According to HSE06 ΔSCF on r2SCAN geometries, an In atom (with a share of the trapped electrons; neighbours O at 2.13, 2.17, 2.24 and 2.40 Å; nearest metal Ga at 2.99 Å; 4.08 Å from the defect) at interstitial H (charge -1; as a hydroxyl; nearest metals In at 2.4 Å, In at 2.5 Å, In at 2.5 Å, In at 2.9 Å and Ga at 3.2 Å) in amorphous In-Ga oxide (In:Ga = 2:1) (remark: not checked against measurements; a learned potential made the glass; it may ionize in a larger cell; metals trap two of the electrons, and in HSE06 such forms are almost never as stable as charge +1; includes a lasting rearrangement of the glass; without the cell's charged background, about 0.2 eV higher per unit of positive charge) has a core-level In 3d binding-energy shift (relative to its element's mean in the defect-free film) of -0.99 eV.
At the HSE06 ΔSCF on r2SCAN geometries level, an In atom (with a share of the trapped electrons; neighbours O at 2.14, 2.16 and 2.16 Å; H at 2.01 Å; nearest metal Zn at 2.76 Å; 1.71 Å from the defect) at an O vacancy holding one H (charge -1; as H on metal; the missing O was bonded to 4 In; nearest metals In at 1.7 Å, In at 2.4 Å, In at 2.5 Å, In at 2.5 Å and Zn at 2.8 Å) in amorphous ternary oxide containing indium and zinc in a mole ratio of 2 to 1 (remark: not checked against measurements; a learned potential made the glass; it may ionize in a larger cell; metals trap two of the electrons, and in HSE06 such forms are almost never as stable as charge +1; includes a lasting rearrangement of the glass; without the cell's charged background, about 0.2 eV higher per unit of positive charge) shows a core-level In 3d binding-energy shift (relative to its element's mean in the defect-free film) of -0.43 eV.
According to LAK ΔSCF on r2SCAN geometries, an In atom (with a share of the trapped electrons; neighbours O at 2.16, 2.26, 2.28 and 2.29 Å; nearest metal In at 2.86 Å; 1.73 Å from the defect) at an O vacancy with one H 2.1 Å away (charge -1; as H on metal; the missing O was bonded to 3 In; the metals nearest to the vacant site are In at 1.7 Å, In at 1.8 Å, In at 2.2 Å, In at 3.6 Å and In at 3.9 Å) in amorphous ternary oxide containing indium and zinc in a mole ratio of 5 to 1 (remark: not checked against measurements; a learned potential made the glass; the structure isn't a minimum in HSE06; metals trap two of the electrons, and in HSE06 such forms are almost never as stable as charge +1; without the cell's charged background, about 0.2 eV higher per unit of positive charge) has a core-level In 3d binding-energy shift (relative to its element's mean in the defect-free film) of 0.09 eV.
According to r2SCAN ΔSCF, an In atom (neighbours O at 2.11, 2.13, 2.18, 2.20 and 2.24 Å; H at 1.90 Å; nearest metal Zn at 2.84 Å; 1.9 Å from the defect) at two interstitial H from a split H2 (charge 0; as one H on metal and a hydroxyl; the metals nearest to either H are In at 1.9 Å, Zn at 2.4 Å, Zn at 2.4 Å, Zn at 2.5 Å and Zn at 2.5 Å) in amorphous mixed oxide of indium, gallium and zinc in the atomic proportions 2:1:2 (remark: not checked against measurements; a learned potential made the glass) has a core-level In 3d binding-energy shift (relative to its element's mean in the defect-free film) of -0.42 eV.
At the LAK ΔSCF on r2SCAN geometries level, an In atom (with a share of the trapped electrons; neighbours O at 2.18, 2.18, 2.19 and 2.37 Å; nearest metal Ga at 2.68 Å; 1.85 Å from the defect) at an O vacancy holding one H (charge -1; as H on metal; the missing O was bonded to 1 In, 2 Ga and 1 Zn; nearest metals Ga at 1.8 Å, In at 1.9 Å, Ga at 2.3 Å, Zn at 2.3 Å and Ga at 3.5 Å) in amorphous mixed oxide of indium, gallium and zinc in the atomic proportions 3:2:1 (remark: not checked against measurements; a learned potential made the glass; metals trap two of the electrons, and in HSE06 such forms are almost never as stable as charge +1; without the cell's charged background, about 0.2 eV higher per unit of positive charge) shows a core-level In 3d binding-energy shift (relative to its element's mean in the defect-free film) of -0.12 eV.
At the HSE06 ΔSCF on r2SCAN geometries level, an In atom (with a share of the trapped electrons; neighbours O at 2.21, 2.21, 2.24 and 2.50 Å; H at 2.03 Å; nearest metal Ga at 2.71 Å; 1.71 Å from the defect) at an O vacancy with one H 2.1 Å away (charge -1; as H on metal; the missing O was bonded to 1 In and 2 Ga; the metals nearest to the vacant site are Ga at 1.4 Å, In at 1.7 Å, Ga at 2.5 Å, Ga at 3.4 Å and Ga at 3.4 Å) in amorphous ternary oxide containing indium and gallium in a mole ratio of 1 to 1 (remark: not checked against measurements; a learned potential made the glass; the structure isn't a minimum in HSE06; metals trap two of the electrons, and in HSE06 such forms are almost never as stable as charge +1; without the cell's charged background, about 0.2 eV higher per unit of positive charge) shows a core-level In 3d binding-energy shift (relative to its element's mean in the defect-free film) of -0.37 eV.